{"compound": "Si dangling bond back-bonded to two Si atoms and one O atom near the interface of a Si(001)/SiO2/La-doped HfO2 stack", "system": "0.4 Å into the Si from interface 4, the lower (001) face of Si against SiO2", "method": "HSE06", "remark": "one site in one model; this method failed its lab check", "spacing of the (q/q−1) and (q+1/q) charge transition levels, U_eff = ε(q/q−1) − ε(q+1/q), at q = 0 [eV]": 0.88}
{"compound": "the gas-phase dissociative ionization e⁻ + GaMe2(vinyl) → GaMe2 + C2H3⁺ + 2 e⁻", "method": "B2GP-PLYP-D3(BJ)//ωB97X-D3(BJ)", "remark": "not checked against measurements", "thermochemical reaction threshold ΔE(0 K) [eV]": 12.21}
{"compound": "gaseous Ga(O)Me", "system": "name: methyloxogallium", "method": "binary-encounter-Bethe (BEB) theory on Hartree-Fock orbitals with an ωB97M-V threshold", "remark": "not checked against measurements", "electron collisional ionisation rate coefficient in a Maxwellian plasma with kT_e = 2 eV [m³/s]": 2.7e-16, "electron collisional ionisation rate coefficient in a Maxwellian plasma with kT_e = 3 eV [m³/s]": 1.9e-15, "electron collisional ionisation rate coefficient in a Maxwellian plasma with kT_e = 5 eV [m³/s]": 1.1e-14, "electron collisional ionisation rate coefficient in a Maxwellian plasma with kT_e = 10 eV [m³/s]": 5.4e-14}
{"compound": "SiO2 on Si(001) under 1.5% biaxial tension", "system": "O atom (bonded to 2 Si at 1.61 to 1.62 Å with an angle of 157°; 4.6 Å into the amorphous SiO2 from the interface) in a stack", "method": "HSE06 ΔSCF", "remark": "atoms' shifts narrowly missed their lab check; one small model of the interface", "O 1s core-electron binding energy shift (ΔCEBE), with the a-SiO2 interior average set to zero [eV]": 0.12}
{"compound": "an isolated pair of neutral C and Hf atoms", "system": "lowest electronic state found, relative to the separate atoms", "method": "scalar-relativistic CCSD(T)", "remark": "not checked against measurements", "interaction energy at a separation of 0.6 Å [eV]": 365.5, "interaction energy at a separation of 0.7 Å [eV]": 209.4}
{"compound": "gaseous SiH(NMe2)⁻", "system": "doublet, anion of: (dimethylamido)hydridosilicon", "method": "ωB97X-D3(BJ)", "remark": "more diffuse functions might bind the anion more; the ion is at best metastable", "E_ZPE [eV]": 2.397}
{"compound": "deprotonation of aqueous [Rh(H2O)6]³⁺ to give [Rh(OH)(H2O)5]²⁺ and H⁺", "method": "r2SCAN-D4/SMD//B3LYP-D4 with 12 explicit outer waters", "remark": "the same calculation in ωB97M-V/SMD missed its lab check; the method's mean absolute error on like measurements is 2.6 log units", "−log₁₀ Ka (T = 25 °C)": -1.4}
{"compound": "transition state for diffusion of C into the Al-terminated θ-CuAl2(001) surface", "system": "1.4 C atoms/nm², between its most stable site on the surface and that up to 2.15 Å deep", "method": "rev-vdW-DF2", "z(C) − z(top atoms of clean surface) [Å]": 0.68, "C–Al nearest-neighbour distance [Å]": 1.92, "C–Cu nearest-neighbour distance [Å]": 1.98, "partial charge on C from Bader analysis [e]": -1.79}
{"compound": "octafluorocyclobutane adsorbed on bare TiN(100)", "system": "coverage 0.86 per nm², reacted: split into C4F6 (on Ti) and 2 × F (on Ti), 2 C-F bonds opened", "method": "r2SCAN+rVV10", "remark": "this method missed its lab check; other products may be lower", "E_ads for reactive adsorption from the gas phase (negative if exothermic) [eV]": -4.41}
{"compound": "Mo vacancy–H adatom complex in freestanding monolayer 2H-MoS2", "method": "r2SCAN+rVV10", "remark": "such values missed their lab check", "double acceptor level (-1/-2) above Ev [eV]": 2.03, "double acceptor level (-1/-2) below Ec [eV]": -0.26, "position of the -1/-2 defect transition level relative to E_vac [eV]": -4.13}
{"compound": "Sn on W's site beside a vacancy of S in free-standing monolayer 2H-WS2", "method": "HSE06", "remark": "not checked against measurements", "formation energy when neutral (from α-Sn, bcc W and α-S) [eV]": 7.53}
{"compound": "loss of one I atom from adsorbed SiI2 to the surface, forming SiI* and I*, on Si-terminated TaSi2(10-12)", "method": "harmonic transition-state theory on optB88-vdW//rev-vdW-DF2", "remark": "the same calculation in rev-vdW-DF2 missed its lab check on barriers; the surface itself rearranges", "log10 kb (s⁻¹ per site, unit coverages) at 300 °C": 4.9}
{"compound": "hydroxylated w-ZnO(0001) with a bridging OH coverage of 5.6 nm⁻²", "system": "C atom (in C6H18HfN3; bonded to 3 H and N; one of 6 alike) of the adsorbed product of the step O-H* + Hf(NMe2)4 → O-Hf(NMe2)3* + HNMe2, coverage 0.92 per nm²", "method": "HSE06 ΔSCF on r2SCAN+rVV10 geometries", "remark": "its lab check passed, but had no case like this; the slab has an unscreened polarization field; the slab's own field lowers the top's lines by roughly 0.2 eV against the substrate's; the product may have lower forms", "carbon 1s ionisation energy referred to the adsorbate-free surface's vacuum level after calibration against a single measured line [eV]": 289.04}
{"compound": "reaction MoO(PhEt)* → MoO* + PhEt* on Mo(110)", "system": "PhEt: ethylbenzene", "method": "harmonic transition-state theory on rev-vdW-DF2", "remark": "this method missed its lab check on barriers; the saddle has no imaginary mode on a rigid slab", "log10(kf/s⁻¹) at 200 °C": 5.7, "log10(kf/s⁻¹) at 300 °C": 6.9, "log10(kf/s⁻¹) at 400 °C": 7.8, "log10 kb (s⁻¹ per site, unit coverages) at 300 °C": 9.4}
{"compound": "amorphous Si3N4 with 4.3 NH2 and 4.3 NH per nm²", "system": "tetrakis(ethylmethylamido)hafnium adsorbed on a full inhibitor layer of acetylacetone (enol) (bound by Hacac + NH2* → C5H7O2* + NH3; 3.4 per nm²), less one molecule per cell,, 1.16 nm² cell", "method": "optB88-vdW//r2SCAN+rVV10", "remark": "not checked against measurements; crowded by its periodic images; one patch of a glass that a learned potential made; the slab has a lower form", "adsorption energy for molecular (undissociated) adsorption, negative if favourable [eV]": -1.42}
{"compound": "free-standing HfO2 slab (parent phase: cubic Fm-3m, orientation: (100), cation layers: 2)", "system": "bare, held to its symmetry", "method": "r2SCAN+rVV10", "remark": "not checked against measurements; keeps its phase only while its symmetry is held", "ECoN in cation layer 1 from the surface (mean of both sides)": 5.9}